The initial uptake of MoOF4 with no inhibitor on wurtzite CoO(0001) with 5.7 bridging OH per nm² (a model of cobalt's native oxide) versus amorphous SiO2 with 4.1 OH per nm² (P_prec = 10 Pa) was studied in transition-state theory on optB88-vdW//r²SCAN+rVV10 (no better than guessing on published processes) (remark: r2SCAN+rVV10 missed its lab check on sticking probabilities; first steps on ideal surfaces, not a film's selectivity; one patch of a glass that a learned potential made; the limits are for a further step that takes 1 s or no time; the slab has a lower form; this approach missed its lab check on selectivity; this method nearly closes the oxide's gap; uptake on oxidised Co may be too high), where its lower limit of log10 of the uptake rate on oxidised Co over that on SiO2 (550 °C) equals -0.3 and its upper limit of log10 of the uptake rate on oxidised Co over that on SiO2 (550 °C) equals 1.5.